{"compound": "Si (silicon)", "space_group": "Fd-3m, no. 227", "system": "ordered alloy with As substituting for 1 of 32 Si atoms, cell formula Si31As, SG I-43m, charge 0, tensile axis [111], other σij = 0", "method": "r2SCAN", "remark": "run without spin, though a magnetic state lies lower at the highest stress", "tensile Cauchy stress σ at a strain of 15% [GPa]": 18.5, "tensile Cauchy stress σ at a strain of 17.5% [GPa]": 18.9, "tensile Cauchy stress σ at a strain of 18.2% [GPa]": 18.9, "tensile Cauchy stress σ at a strain of 18.8% [GPa]": 18.7, "tensile Cauchy stress σ at a strain of 19.4% [GPa]": 18.7, "tensile Cauchy stress σ at a strain of 20% [GPa]": 17.8}
{"compound": "AlN (aluminum nitride)", "space_group": "P63mc, no. 186", "system": "hexagonal wurtzite, tensile loading parallel to [0001], cell otherwise free to deform", "method": "r2SCAN", "tensile Cauchy stress σ at a strain of 15% [GPa]": 42.5, "tensile Cauchy stress σ at a strain of 15.8% [GPa]": 42.7, "tensile Cauchy stress σ at a strain of 17.5% [GPa]": 42.0, "tensile Cauchy stress σ at a strain of 20% [GPa]": 36.9}